DFT results

Formula  Symmetry  System  Theory  Remark  Result
wurtzite gallium mononitride  -  Ga-site Mn adjacent to Ga-site Ca (Mn_Ga–Ca_Ga), charge 0, spin 3/2, about Cs symmetry, nucleus: Ga with 4 N at 1.89 to 2.03 Å, 3.3 Å from the atom with the most spin, mean of 2 alike  PBEsol on HSE06 geometries  -  e²qQ/h for ⁶⁹Ga 18.6 MHz; spin density integrated over the atom's Voronoi cell 0.012 electrons
wurtzite aluminium nitride  P63mc, No. 186  N-site S adjacent to Al-site Ga (S_N–Ga_Al), charge 0, spin 1/2, about Cs symmetry, nucleus: Ga with 3 N at 1.96 to 1.97 Å, 1 S at 2.36 Å and 1 Al at 2.63 Å, part of the defect and with the most spin  r2SCAN on HSE06 geometries  -  e²qQ/h for ⁶⁹Ga 10.1 MHz; spin density integrated over the atom's Voronoi cell 0.288 electrons
β-Ga2O3  C2/m  Os on Ga's site, charge +2, spin 3/2, on the Ga site with 6 O at a mean 2.00 Å, about Cs symmetry, nucleus: Ga with 6 O at 1.90 to 2.19 Å, 3.14 Å from the atom with the most spin, mean of 2 alike  PBEsol on HSE06 geometries  the sign means little, as η is near 1  e²qQ/h for ⁶⁹Ga -14.0 MHz
rutile tin(IV) oxide  P42/mnm, No. 136  Sn-site Ga adjacent to Sn-site Al (Ga_Sn–Al_Sn), charge -1, spin 1/2, about Cs symmetry, nucleus: Ga with 6 O at 1.95 to 2.23 Å, part of the defect, 2.23 Å from the atom with the most spin  PBEsol on HSE06 geometries  -  e²qQ/h for ⁶⁹Ga 11.5 MHz; spin density integrated over the atom's Voronoi cell -0.006 electrons
corundum (aluminum(III) oxide)  -  Al-site Ga adjacent to Al-site C (Ga_Al–C_Al), charge +2, spin 1/2, about C1 symmetry, nucleus: Ga with 5 O at 1.81 to 2.12 Å, part of the defect, 4.26 Å from the atom with the most spin  HSE06  -  e²qQ/h for ⁶⁹Ga 31.6 MHz; EFG asymmetry parameter η 0.65; spin density integrated over the atom's Voronoi cell 0.000 electrons
hafnium zirconate  Pc, No. 7  O-site N adjacent to Hf-site Ga (N_O–Ga_Hf), polar orthorhombic phase, Hf and Zr in alternate (001) planes, charge -1, spin 1/2, on the O site with 2 Hf and 1 Zr at a mean 2.11 Å, about C1 symmetry, nucleus: Ga with 1 N at 1.95 Å and 5 O at 2.00 to 2.15 Å, part of the defect, 1.95 Å from the atom with the most spin  DD-PBE0 on HSE06 geometries  this charge is never the stable one  e²qQ/h for ⁶⁹Ga -27.1 MHz; spin density integrated over the atom's Voronoi cell -0.005 electrons
4H-carborundum  -  C interstitial adjacent to Si-site Ga (C_i–Ga_Si), 4H polytype, charge 0, spin 1/2, on the quasi-cubic site of Si, about Cs symmetry, nucleus: Ga with 5 C at 1.96 to 2.21 Å, part of the defect, 2.2 Å from the atom with the most spin  r2SCAN on HSE06 geometries  -  e²qQ/h for ⁶⁹Ga 66.1 MHz; spin density integrated over the atom's Voronoi cell -0.002 electrons